Calculated properties

compound & space group & case & functional & remark & result \\
\hline
Y$_3$BiO$_3$ & C2/m & point defect Cr$_\text{Y}$, site 4i at 0.13 0 0.9, in the growth that favours it most & r2SCAN with HSE06 band edges & further charges may be stable & formation energy with Fermi level in mid gap 1.15 eV \\
palladium triphosphide (PdP$_3$) & Im$\bar{3}$ & (100) surface, outermost layer P, subsurface P and Pd and, on the other side, outermost layer P, subsurface Pd & r²SCAN & - & mean surface energy 0.79 J/m²; mean tensile surface stress averaged over directions 0.1 N/m \\
chalcopyrite GaAlAs$_2$ & - & point defect Va$_\text{As}$, in the growth that favours it most & r2SCAN with HSE06 band edges & further charges may be stable & formation energy with Fermi level in mid gap 3.14 eV \\
BaLu$_2$O$_4$ & Pnma & point defect Va$_\text{O}$, site 4c at 0.07 0.25 0.57 & r2SCAN with HSE06 band edges & further charges may be stable & emission width at 300 K (hole capture at charge +1) 0.55 eV \\